{"formula": "Br2V", "sg": "P-3m1, trigonal", "xc": "LDA", "max. atomic spin moment m_s [μ_B]": 2.919}